{"compound": "bare TiN(100) versus amorphous SiO2 with 4.1 OH per nm²", "system": "initial uptake of MoCl5 after the inhibitor pyridine (100 Pa; a full layer wherever it stays), precursor at 10 Pa", "method": "transition-state theory on rev-vdW-DF2//r2SCAN+rVV10 (no better than guessing on published processes)", "remark": "this method missed its lab check on sticking probabilities; first steps on ideal surfaces, not a film's selectivity; one patch of a glass that a learned potential made; the slab has a lower form; this approach missed its lab check on selectivity; uptake on SiO2 may be too low; uptake on TiN(100) may be too high", "decades of uptake selectivity, TiN(100) over SiO2, at 250 °C": 2.0, "decades of uptake selectivity, TiN(100) over SiO2, at 550 °C": 2.8}